Calculated properties

Within r2SCAN+U, PtMnO4 (space group No. 10) is found to have a shear modulus μ of 112 GPa and a Young's modulus E of 284 GPa.